Simulation summary

| crystal | space group | method | ε1 at 633 nm | imaginary part of the dielectric constant at a wavelength of 633 nm |
|---|---|---|---|---|
| In12CuLa4 | Im-3m | r2SCAN meta-GGA | -18 | 21 |
| SnCoFeTa | F-43m | r2SCAN meta-GGA | 26 | 31 |